Calculated properties

When CF$_{2}$ adsorbed on OH-terminated amorphous HfO$_{2}$ (6.7 OH nm⁻²) (coverage 0.84 per nm², reacted: CHF2 (with H from the surface, on Hf and O)) is calculated with r2SCAN+rVV10 (remark: not checked against measurements; one small patch, and a learned potential made the glass; other products may be lower), the reactive chemisorption energy, gas-phase reference (negative = exothermic) is -3.08 eV. We ran r2SCAN+rVV10 on InMe3 adsorbed on Si(111), with one Cl on each top Si atom (coverage 0.87 per nm², reacted: split into InC2H6Cl (with Cl from the surface, unbound) and CH3 (on Si), 1 In-C bond opened) (remark: not checked against measurements; other products may be lower) and found that its reactive chemisorption energy, gas-phase reference (negative = exothermic) is -1.54 eV. When NF3 adsorbed on Si0.5Ge0.5(100)-(2×1), with one H on each dimer atom (coverage 0.82 per nm², reacted: split into NF2 (on Ge) and F (on Si), 1 F-N bond opened) is calculated with RPBE-D3//r2SCAN+rVV10 (remark: not checked against measurements; one random arrangement of the alloy; other products may be lower), the reactive chemisorption energy, gas-phase reference (negative = exothermic) is -2.62 eV. When O$_{3}$ on clean TiN(100) (coverage 0.86 per nm², reacted: split into 3 × O (on Ti), 2 O-O bonds opened) is calculated with r2SCAN+rVV10 (remark: this method missed its lab check; other products may be lower), the reactive chemisorption energy, gas-phase reference (negative = exothermic) is -10.73 eV. When N$_{2}$O adsorbed on α-cristobalite SiO$_{2}$(101) with 2.4 × 10¹⁴ OSiMe3 and 2.4 × 10¹⁴ OH per cm² (coverage 0.61 per nm², reacted: CH3N2O (with CH3 from the surface, on Si)) is calculated with RPBE-D3//r2SCAN+rVV10 (remark: not checked against measurements; one of several forms of this termination; other products may be lower), the reactive chemisorption energy, gas-phase reference (negative = exothermic) is -0.25 eV. We ran ωB97M-V//r2SCAN+rVV10 on AlMe3 adsorbed on bare α-Al2O3(0001) (coverage 0.73 per nm², reacted: split into AlCH3 (on O) and 2 × CH3 (on Al), 2 Al-C bonds opened) (remark: not checked against measurements; counts from the monomer, though the vapour can be largely dimers; other products may be lower) and found that its reactive chemisorption energy, gas-phase reference (negative = exothermic) is -4.40 eV. When atomic O adsorbed on H-covered Ru(0001) (1 ML H in fcc sites) (coverage 0.99 per nm², reacted: OH (with H from the surface, on Ru)) is calculated with RPBE (remark: not checked against measurements; other products may be lower), the reactive chemisorption energy, gas-phase reference (negative = exothermic) is -4.43 eV. When H$_{2}$S adsorbed on the bare (110) facet of W (coverage 0.88 per nm², reacted: split into S (on W) and 2 × H (on W), 2 S-H bonds opened) is calculated with r2SCAN+rVV10 (remark: this method missed its lab check; other products may be lower), the reactive chemisorption energy, gas-phase reference (negative = exothermic) is -5.12 eV. We ran rev-vdW-DF2//r2SCAN+rVV10 on AlEt3 adsorbed on bare anatase TiO2(101) (coverage 0.86 per nm², reacted: split into AlC4H10 (on O and Ti) and C2H5 (on O), 1 Al-C bond opened) (remark: not checked against measurements; electrons probably enter the slab's conduction band, so it's sensitive to the cell and method; counts from the monomer, though the vapour can be largely dimers; other products may be lower) and found that its reactive chemisorption energy, gas-phase reference (negative = exothermic) is -2.29 eV. We ran ωB97M-V//r2SCAN+rVV10 on SiH3(NMe2) adsorbed on bare β-Ga2O3(010) (coverage 0.73 per nm², reacted: split into SiC2H8N (on Ga and O) and H (on Ga), 1 Si-H bond opened) (remark: not checked against measurements; the surface is metastable, as it has a lower form; other products may be lower) and found that its reactive chemisorption energy, gas-phase reference (negative = exothermic) is -3.91 eV. When ClF adsorbed on bare Cu(111) (coverage 1.14 per nm², reacted: split into F (on Cu) and Cl (on Cu), 1 Cl-F bond opened) is calculated with r2SCAN+rVV10 (remark: this method missed its lab check), the reactive chemisorption energy, gas-phase reference (negative = exothermic) is -4.93 eV.